Ni3S4Zn (C2, no. 5) was studied in r²SCAN+rVV10, where its density equals 4.50 g/cm³, its energy above competing phases equals 107 meV/atom and its cohesive energy equals 4.11 eV/atom.
Within r²SCAN+rVV10, La2Ni2Te5 (Pbam) is found to have a density of 7.19 g/cm³, an energy above competing phases of 133 meV/atom, a cohesive energy of 4.43 eV/atom and a states at Fermi level of 0.42 per eV per atom.
KSrTaTcO6 (Cmmm) was studied in r²SCAN, where its density equals 6.62 g/cm³, its energy above competing phases equals -13 meV/atom and its cohesive energy equals 6.08 eV/atom.
Within r²SCAN+rVV10, FMoS4V (P1, no. 1) is found to have a density of 3.98 g/cm³, an energy above competing phases of 72 meV/atom, a cohesive energy of 4.74 eV/atom and a states at Fermi level of 0.19 per eV per atom.
Within r²SCAN+rVV10, InAlSn3N4 (P3m1) is found to have a density of 5.53 g/cm³, an energy above competing phases of 127 meV/atom, a cohesive energy of 4.29 eV/atom and a states at Fermi level of 0.17 per eV per atom.
MnNiO5Pt (P-1, no. 2) was studied in r²SCAN+U, where its density equals 7.89 g/cm³.
MnCo2As2 (R3m) was studied in r²SCAN+rVV10, where its density equals 7.57 g/cm³, its cohesive energy equals 4.06 eV/atom and its states at Fermi level equals 0.392 per eV per atom.
C2MoTa2 (P4/nmm, no. 129) was studied in r²SCAN, where its density equals 13.30 g/cm³, its energy above competing phases equals 8 meV/atom, its cohesive energy equals 7.91 eV/atom and its states at Fermi level equals 0.33 per eV per atom.